First-principles data

Formula & Symmetry & Method & Lattice parameter a [Å] & experiment \\
\hline
zinc-blende InP & F-43m & DFT-LDA & 5.826 & a = 5.868 Å (zincblende, 77 K) \\